Simulation summary

Crystal	Symmetry	System	Theory	Remark	Result	expt.
CoNiGe$_2$	Pmn2$_1$	-	DFT-PBEsol	-	DOS within ~0.2 eV of E$_F$ 0.395 states/eV per atom	-
SrCaRu2O6	Amm2	-	DFT-PBEsol	-	heat of formation -1.87 eV/atom	-
ordered In$_{0.5}$Ga$_{0.5}$Se	I222	-	DFT-PBE	doubtful: it includes the strain energy of another functional's geometry	heat of formation -0.41 eV/atom	-
Zr3Nb3C4	P3m1	-	DFT-PBEsol	-	mass per unit volume 7.030 g cm⁻³; average distance from each atom to its closest neighbor 2.203 Å; unit cell dimension a 3.212 Å; length of lattice vector c 15.87 Å; mean first-shell distance at the Nb site 2.204 Å	-
Li$_2$InGaO$_4$	P$\bar{6}$m2	-	DFT-PBE	-	mass per unit volume 4.346 g cm⁻³; average distance from each atom to its closest neighbor 1.863 Å; unit cell dimension a 3.181 Å; length of lattice vector c 22.89 Å; ⟨d$_{NN}$⟩ (Li site, 2-fold coordination) 1.773 Å	-
Tm$_2$Co$_3$Sn	P6$_3$/mmc	-	DFT-PBE	-	heat of formation -0.33 eV/atom	-
ordered GaP$_{0.875}$Sb$_{0.125}$	Cm	ε_[010] = +1.5%, uniaxial	HSE06@PBE	-	calculated band-gap energy 0.97 eV	-
HfPtSi$_2$	Pmn2$_1$	(100) plane strained biaxially by -3%	DFT-PBE	-	cell volume per atom 15.3 Å^3/atom	-
W$_2$Mo$_2$SSe$_7$	Pm	+4.5% biaxial strain parallel to (001), zero out-of-plane strain	DFT (LDA)	-	electron effective mass 0.52 mₑ	-
Ga$_4$Al$_2$N$_3$P$_3$	Cm	-	DFT-PBEsol	-	minimum first-shell coordination distance d$_{min}$ of Ga 1.982 Å; maximum distance from Ga to its first-shell neighbors 2.370 Å	-
Sc$_2$InN$_3$	P$\bar{3}$m1	in the unit cell of Sc$_2$GaN$_3$	DFT-PBEsol	-	electron effective mass 0.50 mₑ	-
ZnIn$_2$SnO$_6$	P$\bar{6}$m2	pressure: 5 GPa	DFT (LDA)	-	cell volume per atom 12.1 Å^3/atom	-
ZrCu$_2$Al	Fm$\bar{3}$m	in the unit cell of ZrCu$_2$Cd	WC	-	calculated band-gap energy 0.00 eV	-
t-zirconia	-	uniaxial [001] strain of +2%, laterally clamped	CHGNet 0.3.0 (machine-learned potential)	-	lowest optical phonon frequency at Γ (imaginary shown as negative) -104.2 cm⁻¹	-
CuV$_2$S$_4$	Fd$\bar{3}$m	pressure: 6 GPa	HSEsol	-	calculated band-gap energy 0.00 eV	CuV2S4 (spinel, Fd-3m) at ambient pressure: band gap = 0 eV (a metal, no gap)
Zn7S4Se3	R3m	-	DFT-PBEsol	-	orientationally averaged effective hole mass (harmonic average) 0.349 mₑ	-